Calculated properties

compound & space group & system & functional & remark & result \\
\hline
Cu4BrCl5 & Pmmn & - & HSE06 & - & largest unsigned sphere-projected magnetic moment among copper sites 0.56 Bohr magnetons; largest unsigned sphere-projected magnetic moment among chlorine sites 0.12 Bohr magnetons \\
Sr6AlSi2 & C2/m & - & r²SCAN & - & magnetic moment per atom 0.05 μ_B/atom \\
Fe3Cr2Si3O12 & Cc & - & r2SCAN+U shifted to the HSE06 gap & - & direct absorption onset at α = 10 μm⁻¹ 5.65 eV; direct contribution to the absorption coefficient at 589 nm 0.00 per μm; theoretical maximum power conversion efficiency of a 0.5 μm thick solar cell from direct absorption 0.1 % \\
AgZnSb & Aem2 & - & r²SCAN & - & Sb-site V$_{zz}$ -5.67 ×10²¹ V/m²; asymmetry parameter η of the Sb EFG tensor 0.49; absolute value of eQV_zz/h at the antimony nucleus 74.5 MHz; Sb NQR frequency ν$_{NQR}$ (highest line) 21.4 MHz \\
BaSr2Au2 & P21/m & - & r²SCAN & - & calculated energy gap 0.00 eV \\
RbGaI2 & R-3m & - & r2SCAN+rVV10 shifted to the HSE06 gap & - & direct absorption onset at α = 1 μm⁻¹ 3.70 eV; calculated E$_{onset}$ − E$_g$ 0.30 eV; direct absorption onset at α = 10 μm⁻¹ 4.09 eV; direct contribution to the absorption coefficient at 589 nm 0.00 per μm; theoretical maximum power conversion efficiency of a 0.5 μm thick solar cell from direct absorption 0.6 % \\
DyHoGeCl$_2$ & P3m1 & - & r2SCAN+rVV10 & 4f levels left out & E$_{hull}$ 0.0 meV atom⁻¹; D$_{calc}$ 6.07 g/cm3 \\
La$_3$Rh$_2$Al$_9$ & Immm & - & r²SCAN & - & interband ε$_2$ at 0.5 eV 37; interband ε$_2$ at 0.75 eV 40; interband ε$_2$ at 1 eV 35; interband ε$_2$ at 1.25 eV 36; interband ε$_2$ at 1.5 eV 34; interband ε$_2$ at 2 eV 24 \\
SrMgCu$_2$Si$_2$ & P$\bar{3}$m1 & - & r²SCAN & - & real part of the dielectric function at 633 nm 3.7; imaginary part of the relative permittivity at 633 nm 8.0 \\
Cs$_2$Lu$_2$Sb$_2$S & I4/mmm & - & r2SCAN+rVV10 & - & E$_F$-referenced center of mass of the occupied Sb 5s partial DOS -8.42 eV; occupation n_5p per Sb atom 4.2; E$_F$-referenced center of mass of the occupied Sb 5p partial DOS -1.54 eV; occupation n_3p per S atom 4.7; E$_F$-referenced center of mass of the occupied S 3p partial DOS -4.70 eV \\
Ba$_2$Pt$_4$CuSn$_3$ & P$\bar{4}$m2 & - & r²SCAN & - & DOS at the Fermi level 0.50 per eV per atom \\
Sb3O6TeCl & Cm & - & r2SCAN + SOC & - & valence-band spin splitting Δ$_v$ 0.00 meV; conduction-band spin splitting 260 meV \\
K$_2$MgRuH$_6$ & P$\bar{3}$m1 & - & r²SCAN & - & E$_{hull}$ 0.0 meV atom⁻¹; atomization energy per atom 2.78 eV per atom; D$_{calc}$ 2.34 g/cm3 \\
Ti$_{10}$Ge$_3$Sb$_3$ & P$\bar{6}$2m & - & r²SCAN & - & μ_0M_s 0.074 T; P(E$_F$) 12 % \\
TaPd$_8$ & I4/mmm & - & r²SCAN & - & N(E$_F$) including spin-orbit coupling 0.61 per eV per atom \\
Ag2 Rb2 S4 U1 & C2/m & - & r2SCAN+rVV10 & - & U spin moment magnitude (with SOC) 1.79 Bohr magnetons; total spin moment (SOC included) 1.87 μB per formula unit \\
MgV$_4$O$_{10}$ & P$\bar{1}$ & - & r2SCAN+U & - & 11 component of the elastic stiffness tensor in Voigt notation 40.2 GPa; 12 component of the elastic stiffness tensor in Voigt notation 23.9 GPa; 13 component of the elastic stiffness tensor in Voigt notation 38.9 GPa; 22 component of the elastic stiffness tensor in Voigt notation 164 GPa; 23 component of the elastic stiffness tensor in Voigt notation 72.2 GPa; 33 component of the elastic stiffness tensor in Voigt notation 195 GPa \\
KInNbCl6 & P-31c & - & HSE06 & - & calculated energy gap 1.17 eV \\
YMg$_2$Zn$_9$ & R$\bar{3}$m & - & r²SCAN & - & Drude plasma energy ħΩ_p 4.78 eV; root mean square (RMS) electron velocity on the Fermi surface 6.44 ×10⁵ m/s; bulk resistivity × electron mean free path 15.0 ×10⁻¹⁶ Ω m²; ω$_p$,min 4.49 eV; maximum plasma frequency 4.91 eV; ρλ product along the best axis 13.8 ×10⁻¹⁶ Ω m² \\
Li$_2$SrPuBr$_8$ & P$\bar{1}$ & - & r2SCAN+rVV10 & - & closest Li–Br contact distance 2.49 Å; closest Pu–Br contact distance 2.72 Å; closest Sr–Br contact distance 2.99 Å \\
MgB & R$\bar{3}$m & - & r²SCAN & - & atomic volume 12.6 Å³/atom \\
Ba$_2$Ti$_3$Ir$_4$O$_{18}$ & P2$_1$/c & 193Ir Mössbauer spectrum & r²SCAN & - & mean IS (vs. metallic Ir) -0.09 mm/s \\
C$_{12}$H$_7$BrN$_2$O$_2$S & P$\bar{1}$ & - & r2SCAN + SOC & - & r2SCAN band gap with spin-orbit coupling 2.50 eV \\
Tl4LaY3Te8 & R-3m & - & r2SCAN+rVV10 & - & calculated band gap with SOC 0.74 eV \\
Hf2TiInC & P4/mmm & - & r²SCAN & - & closest Ti–C contact distance 2.12 Å; closest Hf–C contact distance 2.26 Å; closest Hf–In contact distance 3.10 Å \\
Ag$_6$InF$_{12}$ & R$\bar{3}$ & - & r²SCAN & - & μ_0M_s 0.12 T \\
C12H10Cl2N2 & P21/c & - & HSE06 & - & calculated energy gap 4.03 eV \\
LaAlSi & I$\bar{4}$m2 & - & r²SCAN & - & 11 component of the elastic stiffness tensor in Voigt notation 127 GPa; 12 component of the elastic stiffness tensor in Voigt notation 52.7 GPa; 13 component of the elastic stiffness tensor in Voigt notation 47.7 GPa; 33 component of the elastic stiffness tensor in Voigt notation 185 GPa; 44 component of the elastic stiffness tensor in Voigt notation 65.3 GPa; 66 component of the elastic stiffness tensor in Voigt notation 72.4 GPa \\
triclinic C8H22CeCl3O3 & No. 2 & - & r2SCAN+rVV10 & - & magnetic moment per atom 0.03 μ_B/atom \\
ordered spinel Li$_2$NiMn$_3$O$_8$ & - & - & r2SCAN+U & - & E$_{hull}$ 0.0 meV atom⁻¹; D$_{calc}$ 4.45 g/cm3 \\
NaPuMoO$_4$(SeO$_4$) & I$\bar{4}$ & - & r2SCAN+U & - & closest Se–O contact distance 1.65 Å; closest Mo–O contact distance 1.78 Å; closest Pu–O contact distance 2.41 Å; closest Na–O contact distance 2.53 Å \\
Ti$_5$Se$_4$ & I4/m & - & r²SCAN & - & logarithmic derivative of the magnetic moment with respect to volume 12.9; hydrostatic bulk modulus 54.0 GPa \\